First-principles data

crystal; system; theory; remark; trap charge state in equilibrium with EF at Ev of 4H-SiC [e]
interstitial O atom close to the interface between SiO2 and 4H-SiC(11-20); d = 0.8 Å from interface 2 into a-SiO2, bonding: 3 Si (q = +2), 2 Si (q = -2); TASK; "one site in one model; shallow levels aren't counted; includes a wider rearrangement of the stack; involves a charge that breaks a bond of the interface's own; probably a metastable form; the defect moves or rebonds away from this site; its depth differs with its charge"; 2